Within B2GP-PLYP-D3(BJ)//ωB97X-D3(BJ), dissociative ionization of gaseous Pt(CO)2(OH2) to Pt(CO)2⁺ + H2O + 2e⁻ by electron impact (remark: not checked against measurements) is found to have a 0 K thermochemical limit for the reaction of 9.29 eV.
Within B2GP-PLYP-D3(BJ)//ωB97X-D3(BJ), the gas-phase dissociative ionization e⁻ + InH2(NMe2) → InH(NMe2) + H⁺ + 2 e⁻ (remark: not checked against measurements) is found to have a 0 K thermochemical limit for the reaction of 16.55 eV.
Within ωB97M-V//ωB97X-D3(BJ), the gas-phase dissociative ionization e⁻ + SH(OiPr) → SH + OiPr⁺ (rearranged) + 2 e⁻ (remark: not checked against measurements) is found to have a 0 K thermochemical limit for the reaction of 8.18 eV.
the gas-phase dissociative ionization e⁻ + As(NH2) → As⁺ + NH2 + 2 e⁻ was studied in B2GP-PLYP-D3(BJ)//ωB97X-D3(BJ) (remark: not checked against measurements; a ground state's spin is unsure; an atom's spin-orbit lowering may be too small), where its 0 K thermochemical limit for the reaction equals 12.26 eV.
the W(OH)2⁻ + OH channel of dissociative attachment to W(OH)3 in the gas phase was studied in ωB97M-V//ωB97X-D3(BJ) (remark: not checked against measurements; a ground state's spin is unsure), where its 0 K thermochemical limit for the reaction equals 3.72 eV.
Within r2SCAN-D4//ωB97X-D3(BJ), dissociative ionization of gaseous ZnF(NH2) to ZnF⁺ + NH2 + 2e⁻ by electron impact (remark: not checked against measurements) is found to have a 0 K thermochemical limit for the reaction of 13.01 eV.
Within B2GP-PLYP-D3(BJ)//ωB97X-D3(BJ), the gas-phase dissociative ionization e⁻ + SiMe3Et → SiMe2Et⁺ + CH3 + 2 e⁻ (remark: not checked against measurements) is found to have a 0 K thermochemical limit for the reaction of 9.93 eV.
Within B2GP-PLYP-D3(BJ)//ωB97X-D3(BJ), the gas-phase dissociative ionization e⁻ + C6H5F → C6H4F⁺ (SMILES Fc1[c]cccc1) + H + 2 e⁻ (parent molecule: fluorobenzene) (remark: this method's mean absolute error is over its lab check's limit) is found to have a 0 K thermochemical limit for the reaction of 13.83 eV.
Within ωB97M-V//ωB97X-D3(BJ), e + WF4Cl → F + WF3Cl+ + 2e (dissociative ionization, gas phase) (remark: not checked against measurements) is found to have a 0 K thermochemical limit for the reaction of 13.41 eV.
the gas-phase dissociative ionization e⁻ + BH2(NEtMe) → BH(NEtMe) + H⁺ + 2 e⁻ was studied in ωB97M-V//ωB97X-D3(BJ) (remark: not checked against measurements), where its 0 K thermochemical limit for the reaction equals 18.03 eV.
Within PBE0-D3(BJ)//ωB97X-D3(BJ), the gas-phase dissociative electron attachment e⁻ + SiMe(OH)3 → SiMe(OH)2⁻ + OH (remark: not checked against measurements) is found to have a 0 K thermochemical limit for the reaction of 4.65 eV.
Within CCSD(T)//ωB97X-D3(BJ), the gas-phase dissociative ionization e⁻ + PCl2Br → PClBr + Cl⁺ + 2 e⁻ (remark: not checked against measurements) is found to have a 0 K thermochemical limit for the reaction of 16.09 eV.